Simulation summary

When the gas-phase dissociation Hf(SiMe3)Cl3⁺ → HfCl3⁺ + SiMe3 is calculated with ωB97M-V//ωB97X-D3(BJ) (remark: not checked against measurements), the dissociation energy at 0 K is 2.55 eV.
We ran ωB97M-V//ωB97X-D3(BJ) on the gas-phase dissociation LaCl3(OMe2)⁻ → LaCl2(OMe2)⁻ + Cl (remark: not checked against measurements) and found that its dissociation energy at 0 K is 5.53 eV.
When the gas-phase dissociation SiF3(Me-amd)⁻ → SiF2(Me-amd)⁻ (rearranged) + F (Me-amd: N,N'-dimethylacetamidinato) is calculated with ωB97M-V//ωB97X-D3(BJ) (remark: not checked against measurements; the ion is at best metastable; a dipole-bound anion wouldn't show in this basis), the dissociation energy at 0 K is 5.09 eV.
We ran ωB97M-V//ωB97X-D3(BJ) on the gas-phase dissociation Co(SiH3)(CO)2⁺ (rearranged) → Co(CO)2 + SiH3⁺ (remark: not checked against measurements; the double hybrid and the other functionals disagree) and found that its dissociation energy at 0 K is 2.94 eV.
When the gas-phase dissociation CuCp(NCMe)⁺ → Cu(NCMe)⁺ + Cp (NCMe: acetonitrile) is calculated with ωB97M-V//ωB97X-D3(BJ) (remark: not checked against measurements), the dissociation energy at 0 K is 2.19 eV.
When the gas-phase dissociation Pt(MeCp)Me⁺ → PtMe + MeCp⁺ is calculated with ωB97M-V//ωB97X-D3(BJ) (remark: not checked against measurements; a ground state's spin is unsure), the dissociation energy at 0 K is 3.47 eV.
We ran ωB97M-V//ωB97X-D3(BJ) on Ti(SH)⁻(g) → Ti(g) + SH⁻(g) (remark: not checked against measurements; a ground state's spin is unsure) and found that its dissociation energy at 0 K is 1.91 eV.
We ran ωB97M-V//ωB97X-D3(BJ) on the gas-phase dissociation GeEt3Cl⁺ → GeEt2Cl + C2H5⁺ (remark: not checked against measurements) and found that its dissociation energy at 0 K is 2.40 eV.